Experimentally, Co (β (HCP), P63/mmc) has a mean surface energy of 2.1 J/m². Calculations on the (0001) surface of hcp Co (P63/mmc) (18.1 Å film) with GGA-PBEsol (remark: doubtful: it includes the strain energy of another functional's geometry) yield a surface formation energy of 2.52 J/m2. With PET-OMAD-S (machine-learned potential), we obtain for the ordered GaP0.5Sb0.5(11-20) surface (P3m1) (8.3 Å thick) a surface formation energy of 0.47 J/m2. With GGA-PBEsol, we obtain for a (010)-oriented surface of hafnium oxide (HfO2) (P2_12_12) (10.3 Å thick) a surface formation energy of 2.95 J/m2. Calculations on the (111) surface of PtIn2 (Fm-3m) (3.7 Å film) with GGA-PBE (remark: doubtful: it includes the strain energy of another functional's geometry) yield a surface formation energy of 0.68 J/m2. Calculations on the PtCu3(010) surface (C2/m) (8.1 Å thick) with GGA-PBEsol yield a surface formation energy of 2.03 J/m2. Calculations on the (100) surface of α-RbAlF4 (P4/mbm) (5.2 Å film) with r2SCAN meta-GGA (remark: doubtful: it includes the strain energy of another functional's geometry) yield a surface formation energy of 0.52 J/m2. Calculations on the PtNi2(001) surface (P2/m) (6.3 Å thick) with PET-OMat-S (machine-learned potential) yield a surface formation energy of 1.55 J/m2. With DFT-LDA, we obtain for the ordered In0.5Al0.5Sb(11-20) surface (R3m) (9.1 Å thick) (remark: doubtful: it includes the strain energy of another functional's geometry) a surface formation energy of 0.60 J/m2. Calculations on the YNi2Si2(100) surface (I4/mmm) (4.0 Å thick) with SevenNet-0 (machine-learned potential) yield a surface formation energy of 1.42 J/m2. With DFT-LDA, we obtain for the (010) surface of LiSrSb (Pnma) (7.1 Å film) a surface formation energy of 0.78 J/m2. Calculations on the (110) surface of MgHfN2 (I-42d) (3.4 Å film) with PET-OMAD-S (machine-learned potential) yield a surface formation energy of 1.73 J/m2. Calculations on the (111) surface of L12 AuAg3 (Pm-3m) (4.8 Å film) with EAM (force field) yield a surface formation energy of 0.93 J/m2. Calculations on the Tl2VCS(11-20) surface (P-6m2) (5.1 Å thick) with PET-OMat-S (machine-learned potential) yield a surface formation energy of 0.44 J/m2. Calculations on the Ru2Ni(11-20) surface (P-3m1) (6.6 Å thick) with AM05 yield a surface formation energy of 3.10 J/m2. In the lab, Al (fcc, Fm-3m) shows a mean surface energy of 1.169 J/m² (polycrystal, ultrasonic measurement). Calculations on the hcp aluminum(10-10) surface (12.4 Å thick) with GGA-PBEsol (remark: doubtful: it includes the strain energy of another functional's geometry) yield a surface formation energy of 1.00 J/m2. With PBE+D3, we obtain for the (001) surface of TeO2 (P43212) (7.4 Å film) (remark: doubtful: it includes the strain energy of another functional's geometry) a surface formation energy of 0.21 J/m2. Calculations on the B1 indium nitride(110) surface (9.8 Å thick) with revPBE (remark: doubtful: it includes the strain energy of another functional's geometry) yield a surface formation energy of 1.24 J/m2. With WC, we obtain for the (11-20) surface of MgCdSSe (R3m) (6.2 Å film) (remark: doubtful: it includes the strain energy of another functional's geometry) a surface formation energy of 0.53 J/m2. Calculations on the (100) surface of Mo2CoS4 (C2/m) (11.3 Å film) with PET-OMat-S (machine-learned potential) yield a surface formation energy of 2.30 J/m2. With PET-OMAD-S (machine-learned potential), we obtain for the (010) surface of PdAuSn8 (C222) (11.8 Å film) a surface formation energy of 0.39 J/m2. With PBE+D3, we obtain for a (110)-oriented surface of gallium antimonide (GaSb) (17.6 Å thick) (remark: doubtful: it includes the strain energy of another functional's geometry) a surface formation energy of 0.63 J/m2. With MACE-MPA-0 (machine-learned potential), we obtain for the (11-20) surface of HgGeSb2 (R3m) (4.5 Å film) a surface formation energy of 0.19 J/m2. With r2SCAN meta-GGA, we obtain for the ordered W0.6Mo0.4(100) surface (C2/m) (12.8 Å thick) (remark: doubtful: it includes the strain energy of another functional's geometry) a surface formation energy of 3.68 J/m2. With PET-OMAD-S (machine-learned potential), we obtain for the L12-ordered Au3Ag(111) surface (9.4 Å thick) a surface formation energy of 0.98 J/m2. Calculations on the NaCl-type lithium hydride(001) surface (4.0 Å thick) with RPBE yield a surface formation energy of 0.24 J/m2. With PET-OMAD-S (machine-learned potential), we obtain for a (110)-oriented surface of sodium lanthanum sulfide (NaLaS2) (I4_1/amd) (4.1 Å thick) a surface formation energy of 0.57 J/m2. With PET-OMat-S (machine-learned potential), we obtain for the (0001) surface of NbCo3 (P63/mmc) (8.3 Å film) a surface formation energy of 2.34 J/m2. With LAK, we obtain for a (010)-oriented surface of tantalum pentoxide (Ta2O5) (Cmmm) (6.6 Å thick) (remark: doubtful: it includes the strain energy of another functional's geometry) a surface formation energy of 0.78 J/m2. Calculations on a (10-10)-oriented surface of palladium silicide (Pd2Si) (P-62m) (16.7 Å thick) with GGA-PBEsol (remark: doubtful: it includes the strain energy of another functional's geometry) yield a surface formation energy of 1.82 J/m2. Calculations on the Ti2PBr(11-20) surface (P-6m2) (8.4 Å thick) with vdW-DF2 (remark: doubtful: it includes the strain energy of another functional's geometry) yield a surface formation energy of 0.93 J/m2. With GGA-PBE, we obtain for the Ga3AsSb2(100) surface (Imm2) (6.4 Å thick) a surface formation energy of 0.49 J/m2. With PET-OMat-S (machine-learned potential), we obtain for the B2 ruthenium aluminide(110) surface (6.3 Å thick) a surface formation energy of 2.11 J/m2.